Calculated properties

Crystal  Symmetry  System  Functional  Result
MgSc₃Fe₂ intermetallic  P4/mmm  (110)-oriented surface, 6.6 Å thick layer  PBEsol+DMFT  largest persistent d-electron local moment in the paramagnet 1.330 μB; largest equal-time local magnetic moment of any d shell 2.080 μB; quasiparticle mass renormalization 2.123
sodium lithium molybdenum fluoride NaLi₂MoF₆  R3̄  -  PBEsol+DMFT  largest persistent d-electron local moment in the paramagnet 2.878 μB; largest equal-time local magnetic moment of any d shell 2.969 μB
rubidium palladium hydride Rb₂PdH₄  I4/mmm  (100)-oriented surface, 9.0 Å thick layer  PBEsol+DMFT  largest persistent d-electron local moment in the paramagnet 0.000 μB; largest equal-time local magnetic moment of any d shell 0.661 μB
L12 PtNi3  Pm-3m  -  PBEsol+DMFT  largest persistent d-electron local moment in the paramagnet 0.321 μB; largest equal-time local magnetic moment of any d shell 1.056 μB
Sc₄RhAg₃ intermetallic  P4/mmm  -  PBEsol+DMFT  largest persistent d-electron local moment in the paramagnet 0.064 μB; largest equal-time local magnetic moment of any d shell 1.181 μB; quasiparticle mass renormalization 1.019
palladium zirconium fluoride PdZrF₆  R3̄  -  PBEsol+DMFT  largest persistent d-electron local moment in the paramagnet 1.850 μB; largest equal-time local magnetic moment of any d shell 1.889 μB
silver chromium gallium fluoride Ag₂CrGaF₈  Cmmm  -  PBEsol+DMFT  largest persistent d-electron local moment in the paramagnet 2.942 μB; largest equal-time local magnetic moment of any d shell 3.021 μB
cesium potassium nickel fluoride Cs₂KNiF₆  Fm3̄m  -  PBEsol+DMFT  largest persistent d-electron local moment in the paramagnet 2.804 μB; largest equal-time local magnetic moment of any d shell 2.834 μB